DFT (r2SCAN) gives ordered Ta1.5Nb0.5Ni (No. 42) an average distance d_avg from Nb to the 15 nearest atoms of 2.985 Å.